First-principles data

r2SCAN+rVV10 run on Pca2_1 ZrO2 (101) slab in vacuum (8 cation layers), c-axis polarization, 37 Å² cell, 2 H2O added to each surface, 1 H⁺ relocated from the positively poled to the negatively poled surface (remark: not checked against measurements) finished: layer-averaged cation Bader charge (cation layer 7, numbered from the positive face of the polarisation) = 2.69 e, layer-averaged cation Bader charge (cation layer 8, numbered from the positive face of the polarisation) = 2.67 e
r2SCAN+rVV10 run on a free-standing (101) film of 12 cation layers cut from polar orthorhombic (Pca21) HfO2, polar axis c, with 1 × (OH⁻ added on the positive face and H⁺ added on the negative face) per 36 Å² cell (remark: not checked against measurements) finished: layer-averaged cation Bader charge (cation layer 7, numbered from the positive face of the polarisation) = 2.66 e, layer-averaged cation Bader charge (cation layer 8, numbered from the positive face of the polarisation) = 2.66 e, layer-averaged cation Bader charge (cation layer 9, numbered from the positive face of the polarisation) = 2.66 e, layer-averaged cation Bader charge (cation layer 10, numbered from the positive face of the polarisation) = 2.66 e, layer-averaged cation Bader charge (cation layer 11, numbered from the positive face of the polarisation) = 2.66 e, layer-averaged cation Bader charge (cation layer 12, numbered from the positive face of the polarisation) = 2.60 e
r2SCAN+rVV10 run on a free-standing (101) film of 8 cation layers cut from polar orthorhombic (Pca21) Hf0.5Zr0.5O2, polar axis c, Hf and Zr in alternate planes, with 3 H2O taken up on each face and 1 × (H⁺ taken off on the positive face and H⁺ added on the negative face) per 37 Å² cell (remark: not checked against measurements) finished: layer-averaged cation Bader charge (cation layer 7, numbered from the positive face of the polarisation) = 2.68 e, layer-averaged cation Bader charge (cation layer 8, numbered from the positive face of the polarisation) = 2.66 e